Simulation summary

Compound & Symmetry & Case & Theory & Remark & Result \\
\hline
gaseous CuBr2 & - & name: copper dibromide & ωB97X-D3(BJ) & - & Cu Hirshfeld charge 0.46 e; Hirshfeld charge per Br atom -0.23 e; Hirshfeld spin population on the Cu atom 0.48; unpaired spin population on each bromine from Hirshfeld analysis 0.26 \\
2H-phase WS$_{2}$ (P63/mmc) with 4.17% Nb-for-W substitution (dopant concentration 7.7×10²⁰ cm⁻³) & - & bulk layered crystal, periodic array of neutral dopants, at the undoped r2SCAN+rVV10 lattice, no spin-orbit coupling & LAK on r2SCAN+rVV10 geometries & the same calculation in HSE06 missed its lab check & optical (conductivity) effective mass of holes 0.789 m_e; unscreened plasma frequency 1.16 eV \\
α-quartz silicon(IV) oxide & P3$_{2}$21, trigonal & silicon-site boron complexed with oxygen-site carbon, charge -1, spin 1, about C1 symmetry, nucleus: O with 1 B at 1.47 Å and 1 Si at 1.58 Å, 2.48 Å from the atom with the most spin & hybrid DFT (HSE06) & - & ¹⁷O A-tensor eigenvalue of smallest magnitude -10.2 MHz; ¹⁷O HFC principal value A$_{ii}$ (second largest in magnitude) -10.9 MHz; ¹⁷O HFC principal value A$_{ii}$ (greatest in magnitude) -21.4 MHz; core-polarization contribution to the ¹⁷O isotropic hyperfine coupling constant 2.94 MHz \\
amorphous InGaZnO_x (In/Ga/Zn molar ratio 4/1/1) & - & O atom (bonded to 3 In and 1 Zn; 3.30 Å from the defect) at an O vacancy holding one H (charge +1; as H on metal; the missing O was bonded to 2 In and 2 Ga; nearest metals Ga at 1.8 Å, Ga at 2.0 Å, In at 2.3 Å, In at 2.4 Å and Ga at 3.4 Å) & DFT (r2SCAN) & such values missed their lab check; a learned potential made the glass & ¹⁷O quadrupolar coupling constant C_Q -2.21 MHz; asymmetry η$_{Q}$ of the quadrupole coupling tensor 0.88 \\
the reaction MoCp(CO)2(NO)* → Mo(CO)2(NO)* + (Cp)* on Mo(321) precovered with 1.8 (Cp) per nm² & - & 1.67 nm² cell & rev-vdW-DF2 & this method missed its lab check on clean surfaces' barriers; the barrier may be far too high, as the path may not begin at the reactant's lowest pose & transition-state energy referenced to the vapour-phase reactant -4.09 eV \\
Ru(0001) with 1.0 F per nm² on its terrace & - & etch step *RuO + *F → RuOF(g) (the Ru is an adatom, and takes F from the terrace), 1.01 nm² cell & r2SCAN+rVV10 & the saddle may be that of another motion & zero-point energy correction to the barrier height -0.02 eV \\
gaseous Te(tBu) & - & name: (tert-butyl)tellurium & ωB97X-D3(BJ) & - & ZPVE 3.307 eV \\
gas-phase dissociation WCl5(NEtMe) → WCl4(NEtMe) + Cl & - & - & ωB97M-V//ωB97X-D3(BJ) & not checked against measurements; far from the other functionals & dissociation energy at 0 K 1.96 eV \\
a free-standing (001) film of 8 cation layers cut from monoclinic (P21/c) HfO2 & - & in-plane lattice relaxed, with areas as cut, bare & r2SCAN+rVV10 & not checked against measurements & specific surface energy (mean of both faces) 1.89 J m-2; energy difference E − E$_{m}$ (m: bulk monoclinic P21/c phase) 388.7 meV per cation; absolute vacuum-level difference between the two surfaces 0.00 eV \\
gaseous BCl2(hfac) & - & hfac: hexafluoroacetylacetonato & PBE0-D3(BJ) & - & shortest centre–ligand B–Cl bond length 1.794 Å; longest B-Cl bond length, centre to ligand 1.810 Å; B-O internuclear separation (center-ligand) 1.516 Å; central B atomic charge from intrinsic atomic orbitals 0.35 e; central-atom B charge from Bader charge analysis 2.21 e \\
the gas-phase reaction Y(OiPr)3 + NH3 → Y(NH2)(OiPr)2 + iPrOH & - & - & PBE0-D3(BJ) & - & absolute value of the TS imaginary frequency 432 cm-1; d(N-H) of the breaking bond in the transition state 1.486 Å; d(Y-O) of the breaking bond in the transition state 2.293 Å; R$_{TS}$(O-H) for bond formation 1.102 Å; R$_{TS}$(Y-N) for bond formation 2.305 Å \\
AlN (aluminium nitride) & - & nitrogen-site silicon, net spin 3 μB at charge +2 and 2 μB at charge +1 & DFT (r2SCAN) & the spin is unsure & generalised configuration coordinate offset ΔQ between the +2 and +1 charge states 1.55 amu^½ Å; maximum ionic displacement between the +2 and +1 charge states 0.16 Å \\